Simulation summary

Crystal & Symmetry & Case & Functional & Remark & Result \\
\hline
tetragonal NiMnP & #129 & - & HSE06 & - & electronic DOS in a window of about ±0.2 eV centered on the Fermi energy 0.256 states/eV per atom; degree of spin polarisation around EF 74.53 %; max. atomic spin moment ms 4.095 μ_B \\
body-centered tetragonal In & - & substitutional gallium, 1 in 32 & r2SCAN+SOC & - & electronic DOS in a window of about ±0.4 eV centered on the Fermi energy 0.395 states/eV per atom \\
monoclinic ordered MoSe0.5Te1.5 & #10 & - & r²SCAN & - & harmonic mean of the directional hole effective masses 1.951 m_e \\
hexagonal GaRhZr & #189 & - & LDA (VWN) & doubtful: the cell's symmetry or starting geometry may have kept it from a lower structure & electronic DOS in a window of about ±0.4 eV centered on the Fermi energy 0.592 states/eV per atom \\
monoclinic AuKCl2 & #12 & (100)-oriented surface, 12.2 Å film & WC & - & ionization potential (IP) 6.29 eV \\
hexagonal ZnPtZr & #189 & - & LDA & - & formation energy from the elements -0.84 eV/atom \\
tetragonal GaCo2Sc3 & #123 & neutral missing scandium atom (13-fold site), 24-atom cell & HSE06 & - & electronic DOS in a window of about ±0.4 eV centered on the Fermi energy 0.337 states/eV per atom; degree of spin polarisation around EF 30.02 %; max. atomic spin moment ms 1.487 μ_B \\
Co4Ni5 & I4/mmm & (100) surface, 7.4 Å film & PBEsol & - & calculated VBM–CBM gap 0.00 eV \\
orthorhombic InS & Pnnm & Pd substituting for In, 1 in 16 & vdW-DF-cx & doubtful & total spin magnetic moment of the cell 0.092 μ_B; max. atomic spin moment ms 0.031 μ_B \\
TaTcIrAl & F-43m & (110) surface, 6.5 Å film & PBEsol & - & calculated VBM–CBM gap 0.00 eV \\
orthorhombic Si2CGe & #26 & substitutional lead on the silicon site (site 1 of 4), 1 in 16 & MACE-MPA-0 (machine-learned potential) & doubtful: it relaxed to a cell whose proportions differ from the given one's by over 8% & substitution energy E_sub 1.44 eV \\
ZrGe2O6 & - & thin (10-11)-oriented layer, about 12 Å thick (on the ordered crystal's own axes), with S for the outermost O & PBEsol & - & mean nearest-neighbour distance 1.898 Å; height difference Δz between the highest and lowest atoms 12.71 Å; minimum distance d_min from a substitution site to any atom in the rest of the slab 2.222 Å \\